Tl2Pb3Se4 (P-3m1) / r2SCAN / mean atomic volume 30.7 Å³ per atom
BaFe₂O₄ (P6₃22) / r2SCAN+rVV10 / density 4.70 g/cm3 / signed distance to the hull of all other phases (positive above) 18 meV per atom / cohesive energy per atom 5.53 eV atom⁻¹ [measured: BaFe2O4 (hexagonal, P63/mmc): density 4.78 g/cm³ (298 K, X-ray)]
Ca₂LaH₇ (R3m) / r2SCANh / theoretical minimum direct energy gap 2.76 eV / density 2.96 g/cm3 / signed distance to the hull of all other phases (positive above) 49 meV per atom
BaPd₅H₆ (P3m1) / r2SCAN / mean atomic volume 11.7 Å³ per atom